[DFT (r2SCAN)] V3MnGa2C2 [P3m1], point defect Cr_Mn, 1 in 4: near-Fermi-level density of states (DOS, window half-width ≈ 0.4 eV) = 0.477 states/eV per atom, spin polarization near EF = -6.14 %, highest spin magnetic moment among all atomic sites = 2.838 μB
[hybrid DFT (HSE06)] Ge5Si2 [Cm]: calculated maximum gap around the Fermi energy = 0.995 eV, calculated energy gap between occupied and unoccupied states = 0.995 eV